Calculated properties

rhombohedral AlBIn2O6 (R32) by GGA-PBE → εs 20.3
ZrSiO4 (P321) by GGA-PBE → εs 4.7; vs lab value: ZrSiO4 (zircon, I41/amd): static permittivity = 12 (293 K)
monoclinic GeO8Si3 (C2) by GGA-PBE → εs 4.4
rhombohedral Br2ClMg6P3 (R32) by GGA-PBEsol (remark: doubtful) → εs 11.2
tetragonal Cl2LiNa (P4/mmm) by GGA-PBEsol → εs 48.4
monoclinic AlGaO3 (C2/m) by GGA-PBEsol → εs 10.1
CsKCl2 (P4/mmm) by LDA → εs 12.3
defect chalcopyrite Ga2Te4Zn by GGA-PBEsol (remark: doubtful) → εs 13.7
α-CaF2 by GGA-PBE → εs 8.7; vs lab value: static permittivity = 6.47
trigonal LiSbTe2 (P-3m1) by GGA-PBEsol (remark: doubtful) → εs 63.8
zinc-blende BP (F-43m) by GGA-PBE → εs 9.3; vs lab value: static permittivity = 11 (zincblende, 300 K)
cubic Al4CdO8Zn (F-43m) by GGA-PBE → εs 9.8